DFT results

Within PBE+D3(BJ), Ga₃InSb₃As (space group Amm2) is found to have a highest phonon frequency at q = 0 for the cell used in the calculation of 233.0 cm^-1.

Within DFT (PBEsol), a neutral zirconium vacancy defect (VZr) (site 1 of 2) in ordered Zr₀.₈Ti₀.₂C (space group C2/m) (30-atom cell) is found to have a mean outward relaxation of the nearest neighbours around the defect of 0.102 angstrom and a greatest distance moved by any host atom of 0.168 angstrom.

A neutral molybdenum antisite on the tungsten site (MoW) (next to 3 Mo, 1 Ta and 4 W) in intermetallic TaW₆Mo (space group R3̄m) (32-atom cell, from the pure elements) was studied in PET-OMat-S (machine-learned potential), where its E_f equals -0.02 eV.

Within PBE+D3(BJ), Ga substituting for Ge (site 1 of 3) in SnGe3C4 (space group Pm) (1 in 12) (remark: doubtful: it includes the strain energy of another functional's geometry) is found to have an energy of substitution of -0.31 eV.

Within DFT (PBEsol), intermetallic TiW (space group Cmmm) is found to have a cell volume per atom of 15.6 Å³/atom.

ordered PbS₀.₆Se₀.₄ (112̄0) (space group R3̄m) (4.2 Å film) was studied in DFT (LDA) (remark: doubtful: it includes the strain energy of another functional's geometry), where its surface energy γ equals 0.34 J m⁻².

Within PBE0@PBE, the (11-20) surface of In2AlSb3 (space group P3m1) (6.8 Å film) is found to have an IP of 5.33 eV.

Within DFT (PBEsol), a neutral hafnium vacancy defect (VHf) in hafnium tantalum carbide HfTa₂C₃ (space group P3̄m1) (24-atom cell) is found to have a mean outward relaxation of the nearest neighbours around the defect of 0.053 angstrom and a greatest distance moved by any host atom of 0.081 angstrom.

Within PBE+D3(BJ), a neutral Te-on-Mo antisite in TiMoS3Te (space group P3m1) (24-atom cell) is found to have a N(E) within ~0.4 eV of EF of 0.487 states/eV per atom, a spin polarization near the Fermi level of 9.13 %, a net magnetic moment of the simulation cell (spin only) of 0.619 μ_B and a largest local magnetic moment (spin contribution) of 0.125 μ_B.

Pt₂LaGeSi (010) (space group Pmm2) (10.8 Å film) was studied in DFT (r2SCAN) (remark: doubtful: it includes the strain energy of another functional's geometry), where its surface energy γ equals 1.10 J m⁻².

Within DFT (PBEsol), Cd₃Se₂Te (112̄0) (space group P3m1) (4.4 Å film) is found to have a theoretical bandgap of 1.89 eV.

Within DFT (PBEsol), intermetallic CaSn (010) (space group Cmcm) (5.7 Å film) is found to have a surface energy γ of 0.46 J m⁻².

Within DFT (PBEsol), ordered Sc₀.₇₅Al₀.₂₅N (112̄0) (space group R3̄m) (7.8 Å film) is found to have an electron affinity of 3.24 eV.

dibarium nitride (101̄1) (space group R3̄m) (10.1 Å film) was studied in DFT (r2SCAN), where its mean nearest-neighbor separation equals 2.647 angstrom, its film thickness t from the outermost nuclear positions equals 8.249 angstrom and its separation of the closest pair of atoms equals 2.585 angstrom.

Within PBE+D3(BJ), a free-standing 2D crystal of ordered W₀.₅Mo₀.₅Se₂ (space group Pmmn) (2 layers) is found to have a mean nearest-neighbor separation of 2.533 angstrom, a thickness between the outermost atoms of 9.760 angstrom and an average interlayer distance d of 6.397 angstrom.

Within DFT (PBEsol), the (11-20) surface of GaAlPAs (space group P3m1) (5.9 Å film) is found to have an electron affinity of 4.57 eV.